4H-SiC (#186), C vacancy adjacent to antisite Si on the C sublattice, C_k–C_k site pair, M(q = -1) = 1 μ_B, M(q = -2) = 0 μ_B; DD-r²SCAN (remark: the same atoms are lower as another defect; it has rearranged away from the named sites); mass-weighted lattice relaxation ΔQ between the -1 and -2 charge states 6.74 amu^½ Å; max. atomic displacement, -1/-2 1.15 Å
rhombohedral AlLaO$_{3}$, Cu substitutional on Al, N↑ − N↓ equivalent to 0 μB at q = +2 and 1 μB at q = +1; HISS (remark: the spin is unsure); mass-weighted lattice relaxation ΔQ between the +2 and +1 charge states 1.76 amu^½ Å; max. atomic displacement, +2/+1 0.13 Å
GaAs, Bi substitutional on Ga, N↑ − N↓ equivalent to 0 μB at q = +2 and 1 μB at q = +1; DD-r²SCAN; mass-weighted lattice relaxation ΔQ between the +2 and +1 charge states 1.50 amu^½ Å; max. atomic displacement, +2/+1 0.06 Å
HfO2 (Pca21), Sr on Hf's site, net spin 0 μB at charge 0 and 1 μB at charge -1; HISS (remark: one charge is never the lowest (negative U)); mass-weighted lattice relaxation ΔQ between the 0 and -1 charge states 6.97 amu^½ Å; max. atomic displacement, 0/-1 0.53 Å
diamond cubic Si (Fd-3m), Zn on Si's site next to interstitial Cr, net spin 3 μB at charge +1 and 4 μB at charge 0; hybrid DFT (HSE06); mass-weighted lattice relaxation ΔQ between the +1 and 0 charge states 1.36 amu^½ Å; max. atomic displacement, +1/0 0.09 Å
InGaZnO4 (P2/m), Si on Ga's site next to a vacancy of Ga, with its cations ordered, net spin 1 μB at charge -1 and 0 μB at charge -2, in a metastable form at charge -1; DD-r²SCAN (remark: one charge is never the lowest (negative U)); mass-weighted lattice relaxation ΔQ between the -1 and -2 charge states 3.60 amu^½ Å; max. atomic displacement, -1/-2 0.21 Å
GaN, B substitutional on Ga adjacent to an As substitutional on N, N↑ − N↓ equivalent to 1 μB at q = +1 and 0 μB at q = 0; hybrid DFT (HSE06); mass-weighted lattice relaxation ΔQ between the +1 and 0 charge states 1.25 amu^½ Å; max. atomic displacement, +1/0 0.14 Å
ZrHfO$_{4}$ (#7), O vacancy adjacent to a Sc substitutional on Hf, O position, neighbour shell 2 Hf + 2 Zr averaging 2.19 Å, spin moment 0 μB at q = -1, 1 μB at q = -2; DD-r²SCAN (remark: the pair isn't bound at some charges); mass-weighted lattice relaxation ΔQ between the -1 and -2 charge states 2.02 amu^½ Å; max. atomic displacement, -1/-2 0.12 Å
α-quartz GeO2 (P3121), Hf on Ge's site, net spin 1 μB at charge +1 and 0 μB at charge 0; hybrid DFT (HSE06); mass-weighted lattice relaxation ΔQ between the +1 and 0 charge states 2.94 amu^½ Å; max. atomic displacement, +1/0 0.19 Å
Si on Hf's site near the interface of monoclinic HfO2(001) on amorphous SiO2, 0.4 Å from interface 2 on the m-HfO$_{2}$ side, 7-fold O-coordinated site; hybrid DFT (HSE06) (remark: one site in one model; includes a wider rearrangement of the stack; not converged with the cell's size; this method missed its lab check; includes rebonding); 1D configuration coordinate offset ΔQ, charge states 0/-2 16.3 amu^½ Å
β-Si3N4 (P63/m), Ge on Si's site next to interstitial H, net spin 1 μB at charge -2 and 0 μB at charge -3, in a metastable form at charge -2; hybrid DFT (HSE06) (remark: it has rearranged away from the named sites; one charge is never the lowest (negative U); the pair isn't bound at some charges); mass-weighted lattice relaxation ΔQ between the -2 and -3 charge states 3.52 amu^½ Å; max. atomic displacement, -2/-3 0.54 Å
tetragonal TiSrO$_{3}$ (#140), Ag substitutional on Ti, N↑ − N↓ equivalent to 2 μB at q = -1 and 1 μB at q = -2; hybrid DFT (HSE06) (remark: depends on the cell's size; may include a distortion of the host itself); mass-weighted lattice relaxation ΔQ between the -1 and -2 charge states 3.52 amu^½ Å; max. atomic displacement, -1/-2 0.25 Å
alpha-quartz SiO2 (P3221), Ge on Si's site next to Zr on Si's site, net spin 0 μB at charge 0 and 1 μB at charge -1; DFT (r2SCAN) (remark: the same atoms are lower as another defect; the pair isn't bound at some charges); mass-weighted lattice relaxation ΔQ between the 0 and -1 charge states 8.88 amu^½ Å; max. atomic displacement, 0/-1 0.79 Å
GaP, Ta substitutional on Ga, N↑ − N↓ equivalent to 0 μB at q = +2 and 1 μB at q = +1; DFT (r2SCAN); mass-weighted lattice relaxation ΔQ between the +2 and +1 charge states 1.13 amu^½ Å; max. atomic displacement, +2/+1 0.04 Å
cubic BAs, Cu substitutional on B, N↑ − N↓ equivalent to 2 μB at q = 0 and 1 μB at q = -1; HISS (remark: the spin is unsure); mass-weighted lattice relaxation ΔQ between the 0 and -1 charge states 2.22 amu^½ Å; max. atomic displacement, 0/-1 0.13 Å
β-Ga$_{2}$O$_{3}$, Re substitutional on Ga, 6-coordinate Ga site, mean Ga–O bond length 2.00 Å, spin-only moments 2 μB (charge +2) and 3 μB (charge +1); DD-r²SCAN; mass-weighted lattice relaxation ΔQ between the +2 and +1 charge states 1.67 amu^½ Å; max. atomic displacement, +2/+1 0.11 Å